Simulation summary

[r2SCAN+rVV10] InN(0001) surface with hydrogen adatoms, reaction CH3(g) + H* → CH4(g) (abstraction by a radical) at a surface In atom, three-quarters of the surface atoms H-terminated, A = 1.30 nm² per cell (remark: not checked against measurements; its electronic state is in doubt): reaction energy (from the separated reactants to the separated products) = -2.15 eV, reaction energy (from the separated reactants to the adsorbed products, before desorption) = -2.47 eV, desorption energy of the gaseous product = 0.32 eV
[PBEsol on HSE06 geometries] Si4O5N2-covered Si(001), N vacancy (charge +1; 0.4 Å into the amorphous Si4O5N2 from the interface; nearest its centre are O at 0.1 Å, Si at 1.6 Å and Si at 1.8 Å) in a stack (remark: atoms' shifts narrowly missed their lab check; one small model of the interface; atoms move off their sites): initial-state O 1s binding-energy shift caused by the defect (one atom 2.6 Å from the defect's centre) = 0.75 eV, initial-state O 1s binding-energy shift caused by the defect (one atom 2.7 Å from the defect's centre) = 0.74 eV, initial-state N 1s binding-energy shift caused by the defect (one atom 2.7 Å from the defect's centre) = 0.77 eV, initial-state Si 2p binding-energy shift caused by the defect (one atom 3.0 Å from the defect's centre) = 0.57 eV, initial-state O 1s binding-energy shift caused by the defect (one atom 3.2 Å from the defect's centre) = 0.42 eV, initial-state Si 2p binding-energy shift caused by the defect (one atom 3.4 Å from the defect's centre) = 0.46 eV